Simulation summary

Compound & System & Theory & Result \\
\hline
cubic diamond (carbon) & molybdenum on a lattice site (MoC), charge -1, spin 1/2, about D2d symmetry, nucleus: C with 4 C at 1.53 to 1.55 Å, 4.38 Å from the atom with the most spin, mean of 4 alike & HSE06 & isotropic HFCC for ¹³C 2.48 MHz; ¹³C anisotropic hyperfine parameter b (A∥ = a + 2b) 0.24 MHz; integrated spin magnetization in the atom's Voronoi volume 0.001 electrons \\
4H-silicon carbide & germanium–boron complex (GeSi–BSi), 4H polytype, charge 0, spin 1/2, on the hexagonal site of Si and the hexagonal site of Si, about C1 symmetry, nucleus: C with 4 Si at 1.89 to 1.90 Å, 2.96 Å from the atom with the most spin & HSE06 & isotropic HFCC for ¹³C 12.9 MHz; ¹³C anisotropic hyperfine parameter b (A∥ = a + 2b) 6.25 MHz; integrated spin magnetization in the atom's Voronoi volume 0.055 electrons; N$_s$↑ − N$_s$↓ in the atom's PAW sphere 0.003 electrons; site-projected net spin of p character (PAW sphere) 0.033 electrons \\